{"compound": "Ga4Te2SeS", "space_group": "R3m", "method": "PET-OMAD-S+D3(BJ) (machine-learned potential)", "remark": "without LO-TO splitting", "maximum zone-center phonon frequency (no LO-TO splitting) [cm⁻¹]": 303}
{"compound": "Bi2O2ClBr", "system": "free-standing 2D crystal, in-plane strain: +1%, biaxial", "method": "DFT (r2SCAN)", "remark": "without LO-TO splitting", "maximum zone-center phonon frequency (no LO-TO splitting) [cm⁻¹]": 525}
{"compound": "HgGaSbSe", "space_group": "R3m", "method": "SevenNet-l3i5 (machine-learned potential)", "remark": "without LO-TO splitting", "maximum zone-center phonon frequency (no LO-TO splitting) [cm⁻¹]": 195}
{"compound": "Pt3B2", "space_group": "Imma", "method": "PET-OMat-S (machine-learned potential)", "remark": "without LO-TO splitting", "maximum zone-center phonon frequency (no LO-TO splitting) [cm⁻¹]": 579}
{"compound": "C2N2O", "space_group": "Cmce", "method": "r2SCAN+D4", "remark": "without LO-TO splitting", "maximum zone-center phonon frequency (no LO-TO splitting) [cm⁻¹]": 2372}
{"compound": "TiZnIn", "space_group": "P63/mmc", "method": "DFT-LDA", "remark": "without LO-TO splitting", "maximum zone-center phonon frequency (no LO-TO splitting) [cm⁻¹]": 234}
{"compound": "Ba3LaAu4", "space_group": "P4/mmm", "method": "PET-OMat-S (machine-learned potential)", "remark": "without LO-TO splitting", "maximum zone-center phonon frequency (no LO-TO splitting) [cm⁻¹]": 101}
{"compound": "TiSSe", "system": "sheet, +4% uniaxial strain in its plane, at right angles to a shortest lattice vector", "method": "DFT-LDA", "remark": "without LO-TO splitting", "maximum zone-center phonon frequency (no LO-TO splitting) [cm⁻¹]": 363}
{"compound": "YPdSi", "space_group": "P63/mmc", "method": "DFT (PBEsol)", "remark": "without LO-TO splitting", "maximum zone-center phonon frequency (no LO-TO splitting) [cm⁻¹]": 316}
{"compound": "Ge3Si", "space_group": "P21/m", "system": "+2% biaxial strain in the (001) plane, other dimensions held", "method": "DFT (r2SCAN)", "remark": "without LO-TO splitting", "maximum zone-center phonon frequency (no LO-TO splitting) [cm⁻¹]": 448}
{"compound": "Zr4Au", "space_group": "C2/m", "method": "PET-OMAD-S (machine-learned potential)", "remark": "without LO-TO splitting", "maximum zone-center phonon frequency (no LO-TO splitting) [cm⁻¹]": 187}
{"compound": "Ta2Nb2VC5", "space_group": "R3m", "method": "MACE-MPA-0 (machine-learned potential)", "remark": "without LO-TO splitting", "maximum zone-center phonon frequency (no LO-TO splitting) [cm⁻¹]": 671}
{"compound": "CsRbPdGe2", "space_group": "P-6m2", "method": "PET-OMat-S (machine-learned potential)", "remark": "without LO-TO splitting", "maximum zone-center phonon frequency (no LO-TO splitting) [cm⁻¹]": 356}
{"compound": "HfAuCuIn", "space_group": "F-43m", "method": "DFT (PBEsol)", "remark": "without LO-TO splitting", "maximum zone-center phonon frequency (no LO-TO splitting) [cm⁻¹]": 143}
{"compound": "VIr2Co", "space_group": "Pmmn", "method": "PET-OMat-S (machine-learned potential)", "remark": "without LO-TO splitting", "maximum zone-center phonon frequency (no LO-TO splitting) [cm⁻¹]": 278}
{"compound": "Ti3Cr3C4", "space_group": "P3m1", "method": "PET-OMat-S (machine-learned potential)", "remark": "without LO-TO splitting", "maximum zone-center phonon frequency (no LO-TO splitting) [cm⁻¹]": 674}